[transition-state theory on r2SCAN+rVV10] a-HfO₂ with a surface OH coverage of 6.7 per nm², reaction MoO2Cl2 → MoO2Cl* + Cl*, 1.19 nm² cell, gas at 10 Pa (remark: this method missed its lab check on sticking probabilities; a higher saddle may lie on the way; one patch of a glass that a learned potential made; other bonds change too; the saddle may be that of another motion): log10 of the attempt frequency for reaction from the adsorbed state in s⁻¹ at 250 °C = 13.4, log10 of the forward rate constant from the adsorbed state (s⁻¹) at 250 °C = 11.7
[transition-state theory on r2SCAN+rVV10] amorphous SiO2 with 4.1 OH per nm², reaction O-H* + RuCp2 → O-Ru(C5H5)* + CpH (RuCp2 = bis(cyclopentadienyl)ruthenium) at a full inhibitor layer of butylphosphonic acid (bound by BuPO3H2 + OH* → PC4H10O3* + H2O; 3.4 per nm²), 1.45 nm² cell, gas at 10 Pa (remark: not checked against measurements; a structure isn't fully relaxed; from a constrained structure, not a true saddle; one patch of a glass that a learned potential made; the slab has a lower form; with estimated vibrations): log10 of the attempt frequency for reaction from the adsorbed state in s⁻¹ at 250 °C = 11.6, log10 of the forward rate constant from the adsorbed state (s⁻¹) at 250 °C = -54.5
[transition-state theory on r2SCAN+rVV10] clean (110) facet of W, reaction [C7H5O]* + Hf(NMe2)4 → NMe2* + [C7H5O]Hf(NMe2)3* (Hf(NMe2)4 = tetrakis(dimethylamido)hafnium) at a full inhibitor layer of benzaldehyde (bound by benzaldehyde → C7H5O* + ½ H2; 2.0 per nm²), 1.48 nm² cell, gas at 10 Pa (remark: not checked against measurements; an unconfirmed saddle; with estimated vibrations): log10 of the attempt frequency for reaction from the adsorbed state in s⁻¹ at 250 °C = 13.1, log10 of the forward rate constant from the adsorbed state (s⁻¹) at 250 °C = 4.4
[transition-state theory on r2SCAN+rVV10] Si(100)-(2×1), with one H on each dimer atom, reaction Si-H* + SiH3(NSi2H6) → Si-NSi2H6* + SiH4, 1.18 nm² cell, gas at 10 Pa (remark: this method missed its lab check on sticking probabilities; the saddle covers only part of the step; with estimated vibrations): log10 of the attempt frequency for reaction from the adsorbed state in s⁻¹ at 250 °C = 10.9, log10 of the forward rate constant from the adsorbed state (s⁻¹) at 250 °C = -5.1